{"compound": "Ga5SbP3As", "space_group": "P1", "method": "PET-OMat-S+D3(BJ) (machine-learned potential)", "energy of formation [eV/atom]": -0.30}
{"compound": "In2AlP2As", "space_group": "Imm2", "system": "(1 0 0) face, 8.3 Å thick film", "method": "DFT (PBE)", "ionization energy [eV]": 5.34}
{"compound": "Ag3Pt", "space_group": "Pm-3m", "method": "r2SCAN meta-GGA", "remark": "doubtful: it includes the strain energy of another functional's geometry", "energy of mixing from Ag and Pt in the Fm-3m structure [meV/atom]": -22.00}
{"compound": "WMoP2I2", "space_group": "Pmc21", "method": "r²SCAN+D3(BJ)", "lattice constant a [Å]": 3.434, "lattice constant b [Å]": 12.69, "lattice constant c [Å]": 6.181, "density [g/cm³]": 7.341, "mean distance to the nearest neighbour [Å]": 2.523, "mean distance from W to its 8 nearest neighbours [Å]": 2.699}
{"compound": "α-tungsten", "system": "(1 1 1) face, 7.4 Å thick film", "method": "DFT (PBE)", "work function [eV]": 4.28, "measured": "work function 4.39 eV (bcc, single crystal, (111) face)"}
{"compound": "WGe2 (tungsten digermanide)", "space_group": "I4/mmm", "method": "PET-OMAD-S (machine-learned potential)", "volume [Å³/atom]": 14.9}
{"compound": "half-Heusler ZrCoBi", "method": "SCAN", "remark": "doubtful: it includes the strain energy of another functional's geometry", "energy of formation [eV/atom]": -0.51}
{"compound": "GeSi4", "space_group": "Cm", "system": "neutral interstitial Cu atom (Cu_i), 30-atom host supercell, Si-rich regime", "method": "TPSS", "remark": "doubtful: it includes the strain energy of another functional's geometry", "defect formation energy [eV]": 1.58}
{"compound": "LaB5C", "space_group": "P4mm", "system": "(1 1 0) face, 8.8 Å thick film", "method": "DFT-LDA", "work function [eV]": 5.05}
{"compound": "Heusler ScCu2In", "method": "DFT (PBEsol)", "computed band gap [eV]": 0.00}
{"compound": "MgHgZnS3", "space_group": "P3m1", "system": "(11-20) surface, 7.9 Å film", "method": "RPBE+U", "remark": "doubtful: it includes the strain energy of another functional's geometry", "surface energy [J/m2]": 0.21}
{"compound": "InGa2ScN4", "space_group": "P-42m", "method": "MACE-MPA-0 (machine-learned potential)", "volume [Å³/atom]": 13.4}